crystal  space group  system  method  remark  result  observed
Ti2Te3  R-3  -  r2SCAN+D3(BJ)-ATM  -  electronic DOS in a window of about ±0.2 eV centered on the Fermi energy 0.694 states/eV per atom  -
cubic intermetallic Pd3Cd7  Im-3m  -  PBEsol  -  V/N 20.1 Å³ per atom  -
monoclinic intermetallic Ti2W5  C2/m  -  r2SCAN-L  -  electronic DOS in a window of about ±0.2 eV centered on the Fermi energy 0.812 states/eV per atom  -
rhombohedral lithium lanthanum selenide LiLaSe2  R-3m  -  WC  -  V/N 25.0 Å³ per atom  -
tetragonal intermetallic Hf3Co4Ga  P4/mmm  -  BLYP  -  computed band gap Eg 0.00 eV  -
tetragonal magnesium lanthanum silver silicide MgLaAgSi2  I-4m2  -  r2SCAN-L  -  V/N 20.4 Å³ per atom  -
monoclinic lutetium selenide Lu6Se5  C2/m  biaxial ε∥ = -0.8%, (001) plane  PET-OMat-S (machine-learned potential)  -  ΔE vs. the undeformed cell 0.929 meV/atom; avg. in-plane stress (+ = tension) -0.786 GPa  -
orthorhombic Na3BrI2  Imm2  -  TASK  -  electron band mass 0.42 m0  -
Rb2MgBr2Cl2  I4/mmm  -  DD-RSH-CAM  -  computed band gap Eg 7.50 eV  -
tetragonal intermetallic ZrCo3Al2  P4/mmm  -  PBEsol  without LO-TO splitting  highest phonon wavenumber at q = 0 (without LO–TO splitting) 384 cm^-1  -
NiAs-type TiTe  -  -  GW (G₀W₀@PBEsol)  -  electronic DOS in a window of about ±0.2 eV centered on the Fermi energy 0.655 states/eV per atom; Fermi velocity averaged over the Fermi surface 2.289 10⁵ m/s  -
orthorhombic zirconium niobium carbide ZrNb2C2  Immm  -  r2SCAN+SOC  -  formation energy from the elements -0.79 eV per atom  -
triclinic BSeS  P-1  -  rVV10  -  bulk modulus 17 GPa  -
monoclinic intermetallic Ba2Au2Zn  C2/m  biaxial ε∥ = -1.6%, (001) plane  r2SCAN  -  longest Ba–neighbour distance in the first coordination sphere 3.620 Å; strain component in the direction normal to (001) 2.266 %  -
rhombohedral intermetallic Rh2Cu2Zn  R-3m  -  PBEsol  -  electronic DOS in a window of about ±0.2 eV centered on the Fermi energy 0.792 states/eV per atom; VRH shear modulus G 83.28 GPa; polycrystalline Young's modulus (Hill) 218.6 GPa; stiffness matrix element C11 350.9 GPa; stiffness matrix element C12 135.2 GPa; stiffness matrix element C13 112.7 GPa  -
tetragonal intermetallic TaCo2  I41/amd  -  PBEsol  -  unit-cell parameter a 3.597 Å; cell length c 22.76 Å; crystal density 13.48 g/cc; avg. NN distance rNN 2.503 Å  TaCo2 (α, MgZn2 type, P63/mmc): density = 12.73 g/cm³ (X-ray density, X-ray diffraction)